Relaxed structures from a DFT study of these cases:
- C on O's site with added H near the interface of amorphous Al2O3 on amorphous InGa3Zn2O8
- C on O's site near the interface of amorphous Al2O3 on amorphous InGa3Zn2O8

They can include metastable forms and reference structures, such as a clean host or a free molecule. Learned potentials proposed many of the starting structures, and made any amorphous part.

A periodic cell (Al52CGa30In10O157Zn20, charge +3, net moment 1 μB), relaxed in r2SCAN:
270
Lattice="11 0 0 0 11 0 0 0 25.3497" pbc="T T T"
Ga 8.275 3.923 0.247
O 7.856 9.382 0.208
O 0.293 9.895 0.289
In 2.519 3.846 0.369
O 5.486 7.092 0.393
Zn 7.513 0.325 0.636
Zn 3.66 0.654 0.7
Ga 5.513 5.204 0.915
Ga 9.574 9.1 0.932
Ga 3.399 7.268 1.004
O 8.882 5.495 1.078
O 5.893 3.229 1.155
O 3.653 5.4 1.169
O 1.499 7.705 1.218
In 10.946 6.18 1.273
O 8.971 2.847 1.595
O 3.048 2.291 1.659
Zn 10.911 2.876 1.68
O 3.302 10.085 1.733
O 0.385 1.008 1.76
Zn 1.454 9.68 1.903
O 6.256 0.378 2.147
O 8.983 10.57 2.113
O 0.708 4.474 2.348
O 9.829 7.795 2.337
Ga 6.037 2.122 2.591
O 5.987 5.546 2.74
Zn 8.247 6.418 2.71
O 3.947 7.776 2.744
O 7.18 8.033 2.899
Ga 10.294 0.387 3.13
Zn 8.684 3.691 3.266
Ga 2.815 2.024 3.437
Ga 5.613 7.295 3.378
Ga 3.868 9.887 3.448
In 7.28 10.024 3.406
O 0.366 9.832 3.587
O 4.642 2.573 3.832
O 7.263 2.473 3.929
Zn 4.744 4.607 3.856
O 0.916 6.726 3.879
Ga 10.678 8.078 3.962
O 2.883 0.363 4.136
Ga 1.239 4.824 4.076
O 9.991 1.849 4.265
O 8.69 5.282 4.26
Zn 2.761 7.145 4.264
O 5.437 9.748 4.385
O 1.746 2.961 4.564
O 3.094 5.237 4.675
O 8.6 10.683 4.921
O 2.972 8.902 5.001
Zn 1.606 10.325 5.083
Ga 8.289 1.532 5.184
O 5.235 7.216 5.195
Ga 5.461 2.48 5.536
O 5.877 4.288 5.593
O 10.03 8.029 5.652
Zn 10.7 2.902 5.818
O 0.496 4.704 5.825
Ga 4.627 8.839 5.96
O 6.634 1.196 6.132
In 7.79 5.018 6.157
Zn 4.792 5.846 6.418
O 8.738 2.898 6.462
In 2.423 3.888 6.513
Zn 10.709 6.324 6.59
O 4.014 2.434 6.717
In 9.058 9.58 6.67
O 0.603 10.325 6.681
O 4.5 10.435 6.98
O 7.041 9.165 7.217
O 0.932 2.457 7.411
Ga 6.277 10.826 7.352
O 9.124 5.783 7.478
O 1.278 7.058 7.485
Zn 1.621 0.647 7.592
O 6.302 5.975 7.685
Ga 0.817 8.768 7.738
O 3.626 5.085 7.761
O 4.205 8.016 7.764
O 8.786 0.282 8.064
Ga 4.403 1.907 8.427
In 7.984 2.244 8.4
O 10.069 8.918 8.455
Zn 2.85 6.712 8.635
O 6.083 1.156 8.698
Ga 3.832 9.747 8.651
In 6.158 7.809 8.768
O 3.096 0.716 8.87
O 2.023 9.419 8.928
Ga 5.439 4.809 8.969
Ga 0.33 2.694 9.174
O 7.109 3.971 9.191
Zn 8.753 5.121 9.234
O 9.613 3.21 9.503
O 5.424 9.665 9.644
O 4.469 3.264 9.668
Ga 9.539 10.937 9.749
O 0.169 0.892 9.782
O 1.593 3.916 9.775
Ga 9.48 7.923 9.877
O 4.914 6.275 10.015
O 7.737 7.4 10.075
O 10.112 6.263 10.229
Zn 1.784 10.951 10.268
Zn 6.241 0.221 10.512
O 8.164 0.954 10.624
O 2.247 6.792 10.67
Ga 3.027 3.266 10.789
O 9.872 9.482 10.957
In 0.719 5.383 11.078
O 2.877 9.806 11.323
O 2.398 1.693 11.504
In 9.031 2.644 11.585
Ga 4.268 6.181 11.726
Zn 7.64 6.444 11.78
O 0.039 3.443 11.941
Ga 2.19 8.248 11.851
O 5.274 0.88 12.102
O 3.461 4.482 12.135
O 8.449 4.656 12.109
Zn 3.524 0.2 12.45
O 5.905 6.023 12.64
Ga 0.999 1.625 12.755
Ga 9.942 9.119 12.773
O 3.543 7.495 12.907
O 8.369 8.079 12.929
O 10.161 1.248 12.974
O 0.64 8.292 12.988
O 0.633 5.676 13.242
O 1.792 0.078 13.491
Ga 6.319 1.238 13.521
O 7.591 2.549 13.482
Al 0.199 4.051 13.604
Al 8.199 4.225 13.778
Zn 3.921 3.975 13.882
O 1.433 2.891 14.062
Ga 7.346 8.848 14.229
O 6.849 10.581 14.225
Al 0.644 7.055 14.306
Al 5.983 6.088 14.375
O 9.773 9.971 14.41
O 9.757 3.967 14.562
O 7.747 5.745 14.643
Ga 9.765 0.853 14.737
Al 3.693 7.584 14.697
O 4.248 5.811 14.947
O 5.837 7.808 14.887
C 5.749 4.067 15.105
O 3.363 9.324 15.14
Al 2.049 10.545 15.118
O 5.438 1.373 15.227
O 2.096 6.848 15.26
O 10.302 7.398 15.402
O 3.265 3.508 15.708
O 2.619 1.092 15.822
Al 1.515 2.569 15.884
Al 8.699 6.666 15.903
Al 6.619 0.207 16.006
O 8.439 0.479 15.999
O 10.763 1.923 15.973
Al 2.612 5.246 15.972
O 8.14 8.436 15.971
Al 10.022 9.103 16.026
O 0.718 9.84 16.073
Al 4.12 2.012 16.186
O 0.93 4.336 16.187
O 5.932 3.872 16.294
Al 10.088 3.746 16.375
O 5.741 9.832 16.627
O 8.34 3.108 16.701
Al 6.29 8.079 16.847
Al 4.066 9.443 16.793
O 9.242 5.311 16.886
O 6.987 6.372 17.056
O 4.31 7.735 17.136
Al 7.539 4.612 17.216
Al 8.387 1.538 17.406
O 6.732 1.094 17.667
O 2.791 5.402 17.697
O 2.901 10.319 17.658
Al 1.186 9.655 17.821
O 4.258 1.759 17.928
O 1.689 2.495 17.861
O 10.277 9.161 18.063
O 10.438 3.498 18.224
O 1.548 7.976 18.21
Al 1.357 4.371 18.316
Al 3.078 7.058 18.29
Al 2.68 0.978 18.418
O 6.837 8.424 18.505
O 0.892 0.22 18.627
O 9.459 0.958 18.618
O 0.29 5.744 18.626
Al 0.033 1.867 18.664
Al 7.392 6.781 18.95
Al 5.679 1.608 18.982
O 7.673 4.778 18.97
Al 9.625 5.077 18.958
O 9.135 6.887 19.044
Al 10.895 7.427 18.993
Al 9.582 10.326 19.368
O 4.641 9.174 19.746
Al 6.364 9.638 19.767
O 3.572 6.745 19.933
O 2.959 0.671 20.127
O 6.243 2.868 20.096
O 1.985 4.19 20.076
O 6.085 6.354 20.077
O 5.987 0.422 20.232
O 8.095 10.004 20.163
O 0.503 1.896 20.359
Al 1.141 0.138 20.546
Al 6.263 4.626 20.518
O 1.913 9.473 20.53
O 9.868 4.717 20.677
O 0.194 7.397 20.74
O 10.497 10.403 20.838
Al 3.028 5.394 20.874
Al 4.984 7.61 20.889
Al 3.578 10.076 20.852
Al 1.401 3.009 21.288
O 4.484 4.476 21.34
O 6.418 8.684 21.387
Al 6.765 1.639 21.482
Al 0.12 5.757 21.589
Al 1.692 8.049 21.608
O 8.406 2.357 21.945
Al 7.804 9.621 21.889
O 7.29 4.865 22.002
O 1.899 6.199 21.973
O 3.582 8.409 21.951
Al 8.952 4.198 22.11
O 1.169 0.286 22.341
O 2.737 2.456 22.337
O 0.488 3.985 22.405
O 4.039 10.928 22.47
Al 4.251 3.293 22.624
Al 10.726 10.186 22.637
O 7.093 0.108 22.652
O 5.726 2.357 22.774
O 5.158 6.644 22.791
O 9.206 9.062 22.78
O 9.857 5.938 22.864
Al 2.618 0.811 23.07
O 0.837 8.753 23.087
Al 6.613 5.831 23.329
Al 4.261 7.985 23.517
Al 5.488 10.851 23.491
Al 8.832 1.762 23.571
Al 9.337 7.448 23.573
O 10.101 0.562 23.921
O 9.338 3.594 23.939
O 7.623 7.148 23.96
Al 0.098 4.011 24.088
O 5.491 9.173 24.085
O 4.171 3.521 24.379
O 2.935 7.947 24.646
O 2.214 0.566 24.734
Al 5.797 2.6 24.711
O 6.648 4.626 24.703
O 7.592 1.944 24.834
Al 1.102 8.357 24.821
O 5.218 0.873 24.903
O 0.967 5.203 25.016
O 10.309 7.692 25.035
Al 6.659 8.218 25.031
O 0.625 2.633 25.086
Al 0.506 0.759 25.254

A periodic cell (Al52CGa30In10O157Zn20, charge +4), relaxed in r2SCAN:
270
Lattice="11 0 0 0 11 0 0 0 25.3497" pbc="T T T"
Ga 8.299 3.904 0.235
O 7.88 9.391 0.201
O 0.307 9.91 0.295
In 2.542 3.866 0.363
O 5.515 7.122 0.418
Zn 7.517 0.327 0.619
Zn 3.667 0.653 0.675
Ga 5.546 5.224 0.901
Ga 9.597 9.111 0.921
Ga 3.429 7.284 0.999
O 8.9 5.489 1.062
O 5.904 3.237 1.16
O 3.685 5.412 1.171
In 10.959 6.193 1.228
O 1.524 7.713 1.213
O 3.056 2.292 1.636
O 8.981 2.849 1.618
Zn 10.923 2.896 1.675
O 3.303 10.11 1.743
O 0.408 1.026 1.768
Zn 1.464 9.666 1.911
O 6.267 0.379 2.131
O 8.998 10.574 2.116
O 0.719 4.503 2.329
O 9.846 7.794 2.315
Ga 6.037 2.116 2.58
O 6.015 5.547 2.734
Zn 8.269 6.41 2.692
O 3.971 7.798 2.741
O 7.213 8.032 2.923
Ga 10.307 0.402 3.116
Zn 8.662 3.68 3.277
Ga 2.805 2.019 3.406
Ga 5.636 7.295 3.357
In 7.292 10.03 3.388
Ga 3.878 9.918 3.452
O 0.362 9.837 3.591
O 4.635 2.579 3.81
Zn 4.727 4.602 3.788
O 0.931 6.76 3.91
Ga 10.669 8.088 3.949
O 7.232 2.453 3.966
Ga 1.24 4.862 4.048
O 2.871 0.379 4.148
Zn 2.783 7.174 4.246
O 9.969 1.84 4.275
O 8.705 5.274 4.267
O 5.45 9.813 4.388
O 1.731 2.976 4.519
O 3.104 5.249 4.647
O 8.562 10.682 4.947
O 2.993 8.924 5.006
Zn 1.604 10.32 5.084
Ga 8.287 1.528 5.218
O 5.262 7.255 5.177
Ga 5.494 2.488 5.495
O 5.891 4.303 5.568
O 9.985 8.006 5.632
Zn 10.681 2.928 5.771
O 0.492 4.714 5.798
Ga 4.669 8.885 5.94
O 6.656 1.251 6.224
In 7.794 5.022 6.152
Zn 4.812 5.842 6.334
In 2.42 3.842 6.432
O 8.741 2.917 6.495
Zn 10.662 6.31 6.536
O 4.024 2.43 6.661
In 9.01 9.548 6.653
O 0.54 10.306 6.657
O 4.525 10.472 6.992
O 6.999 9.137 7.22
O 0.877 2.461 7.377
Ga 6.31 10.832 7.4
O 9.101 5.799 7.52
O 1.186 7.053 7.505
Zn 1.519 0.642 7.586
O 3.612 5.062 7.665
O 6.253 5.991 7.7
O 4.181 8.049 7.716
Ga 0.772 8.776 7.733
O 8.658 0.253 8.082
Ga 4.362 1.866 8.362
In 7.894 2.253 8.411
Zn 2.848 6.724 8.401
O 10.026 8.921 8.461
Ga 3.795 9.767 8.618
O 3.02 0.728 8.832
O 6.026 1.147 8.753
In 6.1 7.815 8.778
Ga 5.303 4.799 8.893
O 1.993 9.416 8.908
Ga 0.178 2.692 9.094
O 6.971 3.966 9.192
Zn 8.588 5.117 9.218
O 4.33 3.248 9.593
O 9.499 3.225 9.573
O 0.084 0.881 9.705
O 5.354 9.653 9.662
O 1.389 3.915 9.782
Ga 9.453 10.93 9.759
O 4.669 6.262 9.927
Ga 9.399 7.955 9.859
O 7.66 7.429 10.114
Zn 1.724 10.96 10.237
Zn 6.173 0.207 10.547
O 9.877 6.277 10.489
Ga 2.857 3.18 10.65
O 8.107 0.93 10.661
O 1.968 6.817 10.748
O 9.803 9.48 10.99
In 0.524 5.277 11.192
O 2.787 9.81 11.324
Ga 3.65 6.206 11.418
O 2.294 1.643 11.471
In 9.019 2.551 11.689
Zn 8.217 6.48 11.812
Ga 2.037 8.324 11.931
O 3.228 4.458 11.982
O 5.232 0.873 12.143
O 10.918 3.429 12.159
O 8.224 4.599 12.214
O 5.79 5.763 12.299
Zn 3.5 0.165 12.476
C 5.946 4.723 12.745
Ga 0.938 1.534 12.774
O 3.513 7.45 12.796
Ga 9.871 9.201 12.838
O 10.149 1.07 13.005
O 8.358 8.044 13.015
O 0.543 8.311 13.058
O 0.569 5.659 13.307
O 1.834 0.056 13.543
O 7.698 2.374 13.505
Ga 6.32 1.164 13.555
Zn 3.291 3.779 13.707
Al 0.224 4.054 13.909
Al 8.074 4.095 13.895
O 1.525 2.796 14.004
Ga 7.201 8.73 14.289
O 6.755 10.493 14.276
Al 0.62 7.055 14.361
O 9.715 9.946 14.517
O 9.641 3.92 14.637
Al 3.785 7.493 14.572
Ga 9.684 0.827 14.824
O 7.515 5.559 14.767
O 4.208 5.716 14.935
O 5.761 7.646 14.937
O 3.404 9.247 15.051
O 2.128 6.871 15.209
Al 2.065 10.488 15.174
O 5.576 1.55 15.253
O 10.253 7.308 15.446
O 3.316 3.486 15.59
Al 5.868 5.819 15.573
O 0.903 4.339 15.808
Al 1.594 2.524 15.891
Al 2.604 5.254 15.905
Al 8.651 6.556 15.892
O 10.756 1.932 15.957
O 8.095 8.338 15.995
Al 6.542 0.23 16.077
O 8.353 0.455 16.093
O 2.432 0.973 16.052
Al 10.024 9.024 16.081
O 0.742 9.685 16.07
Al 4.818 2.792 16.288
Al 9.989 3.64 16.427
O 5.896 4.186 16.438
O 5.745 9.781 16.621
Al 4.091 9.308 16.694
O 8.29 2.976 16.87
O 9.133 5.224 16.933
Al 6.392 8.156 16.968
O 6.886 6.38 17.071
O 4.383 7.648 17.194
Al 7.441 4.455 17.329
Al 8.248 1.414 17.591
O 2.759 5.369 17.643
O 2.985 10.176 17.61
O 6.599 0.937 17.844
O 4.325 2.062 17.762
O 1.696 2.623 17.801
Al 1.268 9.626 17.811
Al 2.817 1.01 17.973
O 10.303 9.133 18.073
O 10.458 3.488 18.219
O 1.582 7.95 18.242
Al 3.103 7.015 18.295
Al 1.425 4.371 18.437
O 1.041 0.247 18.568
O 9.533 0.901 18.625
Al 0.103 1.852 18.578
O 0.306 5.723 18.572
O 6.981 8.431 18.584
Al 9.647 5.057 18.951
Al 10.938 7.407 18.982
O 7.661 4.79 19.052
Al 7.432 6.758 19.053
O 9.176 6.862 19.058
Al 5.31 1.487 19.166
Al 9.608 10.27 19.367
O 3.575 0.78 19.68
O 4.76 9.136 19.74
Al 6.46 9.649 19.825
O 3.582 6.742 19.944
O 6.148 2.83 20.123
O 2.022 4.243 20.144
O 6.09 6.359 20.124
O 8.164 10.022 20.236
O 0.635 1.905 20.274
O 6.053 0.376 20.386
Al 1.107 0.155 20.487
Al 6.253 4.6 20.536
O 2.09 9.66 20.502
O 9.938 4.731 20.675
O 0.307 7.443 20.712
Al 3.774 10.246 20.694
O 10.568 10.345 20.804
Al 5.016 7.642 20.902
Al 3.066 5.441 20.962
Al 1.436 3.013 21.303
O 4.508 4.501 21.393
O 6.481 8.689 21.445
Al 6.801 1.673 21.468
Al 0.18 5.8 21.605
Al 1.803 8.141 21.581
O 8.444 2.372 21.914
O 3.63 8.411 21.941
O 7.319 4.861 22.003
O 1.931 6.254 22.033
Al 7.849 9.644 21.956
Al 8.992 4.214 22.101
O 1.181 0.375 22.271
O 2.8 2.423 22.281
O 0.531 3.984 22.417
O 4.082 10.97 22.408
Al 4.29 3.277 22.628
Al 10.774 10.212 22.631
O 7.205 0.146 22.752
O 5.771 2.353 22.799
O 9.884 5.962 22.841
O 5.185 6.652 22.83
O 9.275 9.072 22.791
Al 2.642 0.795 23.047
O 0.927 8.836 23.067
Al 6.644 5.834 23.326
Al 8.804 1.718 23.539
Al 4.287 8.007 23.512
Al 5.526 10.884 23.471
Al 9.359 7.455 23.571
O 10.131 0.568 23.898
O 9.357 3.593 23.926
O 7.651 7.158 23.963
Al 0.115 3.989 24.09
O 5.511 9.205 24.079
O 4.178 3.507 24.377
O 2.221 0.538 24.702
Al 5.813 2.609 24.722
O 6.662 4.635 24.707
O 2.968 7.977 24.651
Al 1.144 8.388 24.804
O 5.233 0.879 24.9
O 7.618 1.97 24.852
O 0.986 5.194 25.001
O 10.359 7.706 25.01
Al 6.676 8.235 25.019
O 0.647 2.626 25.094
Al 0.524 0.766 25.254

A periodic cell (Al52CGa30In10O157Zn20, charge +4), relaxed in r2SCAN:
270
Lattice="11 0 0 0 11 0 0 0 25.3497" pbc="T T T"
Ga 8.312 3.903 0.218
O 7.87 9.397 0.216
O 0.308 9.908 0.28
In 2.544 3.858 0.366
O 5.512 7.113 0.428
Zn 7.504 0.342 0.649
Zn 3.688 0.66 0.697
Ga 5.539 5.21 0.929
Ga 9.59 9.114 0.932
Ga 3.439 7.282 0.995
O 8.905 5.479 1.074
O 5.883 3.234 1.163
O 3.678 5.411 1.161
O 1.531 7.712 1.216
In 10.973 6.186 1.28
O 9.007 2.838 1.581
O 3.058 2.293 1.656
Zn 10.94 2.884 1.656
O 3.329 10.092 1.735
O 0.418 1.016 1.751
Zn 1.481 9.68 1.887
O 8.984 10.572 2.132
O 6.258 0.378 2.177
O 0.735 4.467 2.348
O 9.833 7.8 2.33
Ga 6.032 2.131 2.599
Zn 8.258 6.428 2.684
O 5.992 5.533 2.764
O 3.961 7.777 2.755
O 7.186 8.028 2.936
Ga 10.312 0.402 3.098
Zn 8.694 3.716 3.223
Ga 2.805 2.016 3.426
Ga 5.62 7.278 3.397
Ga 3.89 9.879 3.449
In 7.282 10.017 3.43
O 0.367 9.833 3.555
O 4.629 2.574 3.839
O 7.278 2.509 3.904
Zn 4.723 4.608 3.863
O 0.883 6.704 3.879
Ga 10.674 8.086 3.958
O 2.915 0.362 4.144
Ga 1.225 4.798 4.086
O 8.694 5.29 4.245
Zn 2.733 7.126 4.23
O 9.992 1.821 4.266
O 5.434 9.743 4.437
O 1.743 2.932 4.582
O 3.071 5.225 4.685
O 2.946 8.881 4.983
Zn 1.594 10.323 5.024
O 8.549 10.687 4.983
Ga 8.266 1.543 5.146
O 5.231 7.188 5.212
Ga 5.376 2.469 5.559
O 5.834 4.259 5.633
O 10.086 8.093 5.674
Zn 10.707 2.836 5.819
O 0.466 4.658 5.83
Ga 4.567 8.794 5.96
O 6.59 1.211 6.114
In 7.778 4.982 6.115
O 8.717 2.876 6.451
In 2.386 3.896 6.538
Zn 4.776 5.836 6.452
Zn 10.694 6.314 6.551
In 9.077 9.623 6.726
O 0.687 10.371 6.674
O 3.928 2.349 6.75
O 4.411 10.413 7.006
O 1.325 7.03 7.348
O 7.061 9.207 7.275
Ga 6.2 10.809 7.257
Zn 1.867 0.674 7.423
O 0.915 2.377 7.43
O 9.106 5.772 7.433
Ga 0.834 8.735 7.599
O 6.318 5.938 7.704
O 3.606 5.059 7.782
O 4.232 7.97 7.752
O 8.969 0.31 8.166
In 7.972 2.2 8.361
O 10.131 8.83 8.409
Ga 4.412 1.851 8.457
Zn 2.807 6.699 8.61
O 6.089 1.083 8.676
Ga 3.839 9.667 8.688
In 6.184 7.787 8.772
O 2.034 9.33 8.85
O 3.062 0.726 8.978
Ga 5.491 4.798 8.994
Ga 0.305 2.599 9.183
Zn 8.787 5.068 9.171
O 7.142 3.926 9.256
O 9.591 3.136 9.479
O 4.528 3.242 9.65
O 1.547 3.868 9.722
O 5.386 9.582 9.697
Ga 9.515 7.889 9.836
Ga 9.521 10.978 9.908
O 4.929 6.255 10.029
O 7.757 7.447 10.097
Zn 1.63 10.736 10.126
O 0.172 0.953 10.189
O 10.084 6.202 10.206
Zn 6.217 0.137 10.507
O 2.116 6.836 10.569
O 8.088 0.914 10.697
Ga 3.035 3.324 10.662
O 9.909 9.447 10.963
In 0.718 5.349 11.05
O 2.802 9.786 11.27
In 8.875 2.685 11.552
Ga 4.335 6.149 11.75
Zn 7.692 6.463 11.782
Ga 2.156 8.206 11.813
O 2.56 2.002 11.874
O 10.961 3.369 11.887
O 3.306 4.599 12.003
O 5.231 0.784 12.072
O 8.52 4.71 12.199
Zn 3.427 0.215 12.338
Ga 0.793 1.586 12.597
O 5.953 5.962 12.648
O 3.547 7.481 12.844
Ga 9.943 9.093 12.792
O 9.973 1.297 13.032
O 8.379 8.051 12.972
O 0.626 8.242 12.998
O 0.525 5.602 13.215
O 1.595 0.042 13.347
O 7.427 2.61 13.368
Ga 6.28 1.202 13.465
Zn 3.004 3.429 13.456
Al 10.968 4.009 13.543
Al 8.083 4.198 13.811
O 1.202 2.85 14.052
O 6.878 10.623 14.241
Al 0.578 6.979 14.285
Ga 7.37 8.891 14.254
Al 5.908 6.153 14.364
O 9.715 9.96 14.431
O 9.627 3.928 14.628
Al 3.622 7.567 14.635
Ga 9.654 0.843 14.789
O 7.562 5.605 14.788
O 5.88 7.852 14.869
O 4.282 5.878 14.992
O 3.292 9.31 15.048
Al 1.942 10.511 14.972
O 5.446 1.435 15.176
O 2.061 6.792 15.178
O 3.312 3.498 15.406
O 10.252 7.346 15.392
O 2.514 1.089 15.625
C 5.663 4.021 15.691
Al 1.383 2.526 15.873
Al 2.698 5.218 15.857
Al 8.636 6.638 15.946
Al 6.564 0.256 16.05
O 10.673 1.909 16.027
Al 4.015 1.961 15.995
O 8.142 8.427 15.998
Al 10.005 9.059 16.026
O 0.686 9.828 16.038
O 8.359 0.533 16.083
O 0.947 4.299 16.199
Al 10.024 3.711 16.427
O 5.707 9.835 16.566
Al 4.037 9.445 16.69
O 8.235 3.11 16.835
O 5.718 4.081 16.839
O 9.254 5.304 16.929
Al 6.285 8.108 16.871
O 4.323 7.765 17.116
O 7.036 6.398 17.154
Al 7.602 4.657 17.392
O 2.893 10.369 17.533
Al 8.242 1.525 17.56
O 2.841 5.388 17.598
O 4.212 1.859 17.702
O 6.597 1.02 17.781
O 1.673 2.462 17.791
Al 1.209 9.681 17.774
O 10.317 9.173 18.064
Al 1.39 4.395 18.236
Al 3.107 7.043 18.24
O 1.602 8.016 18.197
Al 2.728 1.006 18.324
O 10.451 3.508 18.256
O 6.893 8.48 18.502
O 9.476 0.947 18.644
Al 0.049 1.868 18.646
O 0.342 5.773 18.603
O 0.974 0.222 18.683
Al 9.698 5.107 19.02
Al 7.449 6.858 19.016
Al 10.958 7.455 18.986
Al 5.348 1.503 19.109
O 7.753 4.804 19.113
O 9.198 6.917 19.086
Al 9.597 10.3 19.372
O 4.717 9.184 19.727
Al 6.432 9.665 19.784
O 3.578 0.802 19.854
O 3.6 6.767 19.888
O 2.035 4.22 20.02
O 6.134 2.864 20.074
O 6.113 6.384 20.085
O 8.154 9.95 20.199
O 6.109 0.408 20.319
O 0.62 1.907 20.33
Al 6.273 4.632 20.52
O 2.05 9.672 20.547
Al 1.046 0.147 20.588
O 9.971 4.741 20.718
O 0.297 7.477 20.721
Al 3.743 10.198 20.797
Al 3.059 5.431 20.853
Al 5.011 7.645 20.871
O 10.493 10.382 20.865
Al 1.461 3.07 21.265
Al 6.792 1.693 21.442
O 4.502 4.519 21.356
O 6.443 8.709 21.419
Al 0.194 5.823 21.625
Al 1.787 8.142 21.591
O 8.431 2.387 21.902
O 3.633 8.44 21.926
Al 7.835 9.634 21.93
O 7.312 4.88 22.006
O 1.962 6.261 21.963
Al 8.979 4.228 22.112
O 1.166 0.345 22.35
O 2.796 2.429 22.258
O 0.609 4.038 22.422
O 4.085 10.972 22.46
Al 4.283 3.297 22.603
O 7.2 0.149 22.724
Al 10.735 10.192 22.687
O 5.764 2.368 22.775
O 5.182 6.662 22.812
O 9.238 9.06 22.813
O 9.898 5.973 22.865
Al 2.642 0.824 23.071
O 0.898 8.8 23.081
Al 6.626 5.837 23.338
Al 8.79 1.715 23.526
Al 4.288 8.014 23.503
Al 5.542 10.886 23.492
Al 9.348 7.451 23.602
O 10.104 0.562 23.916
O 9.372 3.596 23.901
O 7.64 7.148 23.984
Al 0.13 4.008 24.08
O 5.516 9.201 24.084
O 4.17 3.503 24.36
O 2.967 7.968 24.64
O 2.242 0.561 24.729
Al 5.811 2.626 24.715
O 6.656 4.627 24.709
O 7.614 1.982 24.843
Al 1.136 8.366 24.816
O 5.259 0.886 24.917
O 0.979 5.202 25.027
O 10.345 7.702 25.041
Al 6.672 8.234 25.038
O 0.655 2.629 25.071
Al 0.529 0.768 25.245
